DFT results

Compound & Space group & Case & Functional & ⁶⁹Ga nuclear quadrupole coupling eQV_zz/h [MHz] & Atomic spin population (Voronoi partitioning) [electrons] \\
\hline
alpha-GaN & - & substitutional Ta on the Ga site (Ta$_{Ga}$), charge +1, spin 1/2, about Cs symmetry, nucleus: Ga with 4 N at 1.94 to 1.98 Å, 3.31 Å from the atom with the most spin & PBEsol on HSE06 geometries & 11.0 & 0.013 \\
β-Ga2O3 & C2/m & Li on Ga's site next to Zr on Ga's site, charge 0, spin 1/2, on the Ga site with 4 O at a mean 1.84 Å and the Ga site with 6 O at a mean 2.00 Å, about C1 symmetry, nucleus: Ga with 4 O at 1.83 to 1.86 Å, 3.29 Å from the atom with the most spin & DD-PBE0 on HSE06 geometries & 16.8 & -0.002 \\